First-principles data

IrMg$_{3}$Si$_{3}$ [C2/m, #12] by DFT-r2SCAN → mean interband ε″ (800–2500 nm) 25
ZrTe3 [P21/m] by r2SCAN+rVV10 → mean interband ε″ (800–2500 nm) 15
NiErB$_{4}$ [Pbam, #55] by DFT-r2SCAN → mean interband ε″ (800–2500 nm) 27
Ru2TaSi [I4/mmm] by DFT-r2SCAN → mean interband ε″ (800–2500 nm) 4.7